DFT results

[DFT (PBEsol)] MoSeTe, atomically thin sheet, biaxial in-plane strain ε = +1%: E_strained − E_unstrained = 2.348 meV atom⁻¹, mean in-plane stress (σxx + σyy)/2 (negative in compression) = 1.212 N/m
[GW (G0W0 from PBE)] InF₃ (Pm3̄m, cubic), -3% (110) biaxial strain: calculated energy gap = 7.32 eV; vs lab value: unstrained InF3 (R-3c): band gap 8.2 eV
[PBEsol+D3(BJ)] KCaF₃ (Pm3̄m, cubic) (remark: without LO-TO splitting): top zone-centre optical mode = 449 cm^-1
[DFT (LDA)] PbSi₄CGe₄ (Imm2, orthorhombic), +1% (001) biaxial strain: volume per atom = 19.8 Å^3/atom
[DFT (PBEsol)] BAlAsSb (R3m, rhombohedral), at a pressure of 4 GPa: lattice parameter a = 3.232 Å, lattice constant c = 24.05 Å, ρ_calc = 5.371 g/cm³, average distance from each atom to its closest neighbor = 2.205 Å, mean distance d_avg of the 3 nearest atoms from the As site = 1.986 Å
[DFT (r2SCAN)] SnSi₄Ge₅ (I4̄m2, tetragonal): calculated energy gap = 0.44 eV
[PET-OMat-S (machine-learned potential)] Pd3Ni3GeSi2 (P-6): bulk modulus K = 173 GPa
[DFT (PBE)] MnFePtCo (Pmmm, orthorhombic), +1% biaxial strain in (100), no Poisson relaxation (remark: doubtful): net magnetization = 0.00 μB per atom
[rev-vdW-DF2] Cd₂Zn₂S₃Se (P3m1, trigonal): E_f = -0.75 eV per atom
[PBE+D3(BJ)] NbW₃S₈ (P6̄m2, hexagonal), uniaxial [0001] strain of +2%: density of states within about 0.4 eV of the Fermi energy = 0.190 states/eV per atom, E_strained − E_unstrained = 1.146 meV atom⁻¹, uniaxial normal stress (compression negative) = 1.170 GPa
[DFT (PBE)] GeSi₃O₈ (C2/m, monoclinic): directionally averaged hole effective mass (harmonic mean) = 1.311 m_0
[rVV10] OsIrS4 (P2/m): density of states within about 0.2 eV of the Fermi energy = 0.904 states/eV per atom